Calculated properties

DFT-PBEsol gives Ir2Ni2GeSi in P4mm, tetragonal a bulk modulus of 248 GPa.
SevenNet-0 (machine-learned potential) gives Mg2Zn3S4Te in R3m, rhombohedral a bulk modulus of 56 GPa.
PET-OMat-S (machine-learned potential) predicts that Mg2SbN in R-3m, rhombohedral has a bulk modulus of 66 GPa.
SevenNet-0 (machine-learned potential) predicts that AuCdAlS3 in Cm, monoclinic has a bulk modulus of 42 GPa.
PET-OMAD-S (machine-learned potential) predicts that CGe12Si3 in P3m1 has a bulk modulus of 74 GPa.
DFT-PBEsol gives MgNiP in P-6m2, hexagonal a bulk modulus of 106 GPa.
DFT-HSE06 gives BaSrAuAs in F-43m, cubic a bulk modulus of 40 GPa.
DFT-HSE06 gives LaAuCu4 in F-43m, cubic a bulk modulus of 99 GPa.
DFT-PBEsol gives Cu2CdSiSeTe3 in Cm, monoclinic a bulk modulus of 59 GPa.
DFT-PBEsol gives LaRhAsF in P4/nmm, tetragonal a bulk modulus of 123 GPa.
DFT-HSE06 predicts that SrPt2Zn3 in P6/mmm, hexagonal has a bulk modulus of 96 GPa.
PET-OMAD-S (machine-learned potential) gives Sc3InY2N6 in P3m1, trigonal a bulk modulus of 183 GPa.
PET-OMAD-S (machine-learned potential) predicts that CuGa3P2Se2 in P-4m2, tetragonal has a bulk modulus of 73 GPa.
PET-OMat-S (machine-learned potential) gives In2Ga2TiN5 in R3m, rhombohedral a bulk modulus of 141 GPa.
DFT-PBEsol gives W2SeO5 in I4/mmm, tetragonal a bulk modulus of 200 GPa.
DFT-r2SCAN gives BaCuAgSnGe in Imm2 (remark: doubtful: the cell is unstable against strain in DFT) a bulk modulus of 62 GPa.